Computed values

S5SnW (No. 5), shear strain of +1.5% between the [010] and [100] directions by GGA-PBEsol (remark: doubtful: the cells may differ in a second way, such as a distortion that only some of them made, so their differences needn't come from the stated change) → hole effective mass (harmonic mean over directions) 0.894 m0, E_strain -0.666 meV/atom, shearing stress -0.080 GPa
AlBP2 (No. 6) by DFT-LDA → hole effective mass (harmonic mean over directions) 0.355 m0
rhombohedral BaTiO3 (R3m), +1.6% uniaxial strain along [0001], other dimensions held by GLLB-SC (remark: doubtful) → hole effective mass (harmonic mean over directions) 1.606 m0
Ge3Si3N8 (Imm2) by PBEsol+D3 → hole effective mass (harmonic mean over directions) 0.752 m0
h-BN (No. 194), under biaxial strain of +2.4% in the (0001) plane by non-SCC DFTB+LJ (tight binding) (remark: doubtful) → hole effective mass (harmonic mean over directions) 1.050 m0
Li5PS4Cl2 (Amm2), -1.5% uniaxial strain along [010] by GGA-PBE → hole effective mass (harmonic mean over directions) 1.364 m0, E_strain 0.551 meV/atom, uniaxial stress (tension positive) -0.618 GPa
O8Si3Ti (No. 65) by RPBE (remark: doubtful) → hole effective mass (harmonic mean over directions) 1.446 m0
ferroelectric LiO3Ta (No. 161), under biaxial strain of +2.4% in the (0001) plane by GLLB-SC (remark: doubtful) → hole effective mass (harmonic mean over directions) 2.723 m0
Hf2MoO8Zr (No. 38) by TPSS → hole effective mass (harmonic mean over directions) 1.762 m0, maximum local spin moment 1.712 μB
SrAl2TiO6 (P4/mmm) by GGA-PBE → hole effective mass (harmonic mean over directions) 0.636 m0, Hill-averaged shear modulus G_H 117.6 GPa, E_VRH 290.9 GPa, C11 328.6 GPa, C12 138.5 GPa
Br2HNaZn (No. 47), under 5 GPa by GGA-PBE → hole effective mass (harmonic mean over directions) 0.799 m0
ordered ZnS0.2Se0.8 (No. 160), under biaxial strain of +1% in the (0001) plane by PBE+D3(BJ) → hole effective mass (harmonic mean over directions) 0.262 m0
OSn (No. 36) by DFT-LDA → hole effective mass (harmonic mean over directions) 0.761 m0
ordered Ga0.75Al0.25P0.25As0.75 (No. 38), -1.6% strain applied along the [010] axis by DFT-LDA → hole effective mass (harmonic mean over directions) 0.148 m0, E_strain 2.166 meV/atom, uniaxial stress (tension positive) -2.038 GPa
ordered Sc0.5Al0.5N (No. 123), (100)-plane biaxial strain: +3%, cell clamped out of plane by r²SCAN → hole effective mass (harmonic mean over directions) 0.323 m0, E_strain 30.71 meV/atom, average in-plane normal stress (+ tensile, − compressive) 15.62 GPa
CrNaSe2 (No. 166) by PBEsol+U → hole effective mass (harmonic mean over directions) 0.482 m0, maximum local spin moment 3.423 μB [lab value: ordered moment = 2.36 μB (for Cr, powder neutron diffraction)]
In2N5Sc2Y (No. 44), under biaxial strain of +1% in the (001) plane by GGA-PBEsol (remark: doubtful) → hole effective mass (harmonic mean over directions) 0.387 m0
Pb3Se2Te (No. 71) by GLLB-SC → hole effective mass (harmonic mean over directions) 0.154 m0
ordered Ga0.8Al0.2As (No. 82), under biaxial strain of -1.6% in the (001) plane by GGA-PBEsol → hole effective mass (harmonic mean over directions) 0.110 m0, E_strain 4.281 meV/atom, average in-plane normal stress (+ tensile, − compressive) -1.888 GPa
HfO9Pb3Ti2 (No. 65), under 8 GPa by optB88-vdW → hole effective mass (harmonic mean over directions) 0.448 m0
AlBN2 (No. 160), +1% strain applied along the [0001] axis by GGA-PBEsol (remark: doubtful) → hole effective mass (harmonic mean over directions) 0.696 m0
LaO7ScSi2 (No. 5), under biaxial strain of +1.6% in the (010) plane by GGA-PBEsol → hole effective mass (harmonic mean over directions) 2.323 m0
Cs4WTeO6 (P3) by DFT-LDA (remark: doubtful) → hole effective mass (harmonic mean over directions) 1.264 m0
BeP2SY2 (No. 187) by GGA-PBE → hole effective mass (harmonic mean over directions) 0.476 m0
CsF3Mg (No. 221), -3% strain applied along the [111] axis by WC → hole effective mass (harmonic mean over directions) 1.158 m0
H3ISr2 (No. 164), +2% strain along [1-100], no Poisson relaxation by GGA-PBE → hole effective mass (harmonic mean over directions) 0.339 m0, E_strain 1.383 meV/atom, uniaxial stress (tension positive) 1.168 GPa
GaO4P (No. 82) by r²SCAN (remark: doubtful) → hole effective mass (harmonic mean over directions) 4.481 m0
K3As5O9 (P31m) by r²SCAN (remark: doubtful) → hole effective mass (harmonic mean over directions) 2.147 m0
CaHf2O5 (No. 63), under biaxial strain of -0.75% in the (001) plane by DFT-LDA (remark: doubtful) → hole effective mass (harmonic mean over directions) 1.567 m0
Ge4HfN8Si (No. 12), -0.75% strain applied along the [001] axis by GGA-PBEsol → hole effective mass (harmonic mean over directions) 0.453 m0, E_strain 0.830 meV/atom, uniaxial stress (tension positive) -2.989 GPa
Na3O4Sb (No. 218), under biaxial strain of +1% in the (111) plane by PW91 → hole effective mass (harmonic mean over directions) 3.299 m0, E_strain 0.401 meV/atom, average in-plane normal stress (+ tensile, − compressive) 0.403 GPa
O6Si2Sn (No. 5), under 16 GPa by DFT-LDA (remark: doubtful) → hole effective mass (harmonic mean over directions) 1.633 m0